First-principles data

hexagonal Ga3PAs2 [P63mc], +1.6% biaxial (10-10) strain at constant perpendicular cell length by GFN1-xTB (tight binding) → total energy per atom referenced to zero strain 5.285 meV/atom, half-trace of the in-plane stress tensor (compression negative) 2.176 GPa